DFT results

Calculations on a Zn atom (bonded to 4 O; 3.68 Å from the defect) at an O vacancy (charge 0; the missing O was bonded to 1 Ga and 3 Zn; nearest metals Ga at 1.6 Å, Zn at 1.7 Å, Zn at 2.5 Å, Zn at 2.6 Å and Zn at 3.7 Å) in reduced-density amorphous InGaZnO4 (ρ = 5.24 g cm⁻³) with r²SCAN (remark: not checked against measurements; a learned potential made the glass; with the core hole its sign may differ) yield an initial-state Zn 1s binding-energy shift (relative to its element's mean in the defect-free film) of -0.18 eV and an initial-state Zn 1s binding-energy shift (relative to the same atom without the defect) of -0.10 eV.